DFT results

We ran r2SCAN+rVV10 on two-layer HfTe₂ (remark: this method failed a lab check: work of separation) and found that its work of separation is 0.309 J/m².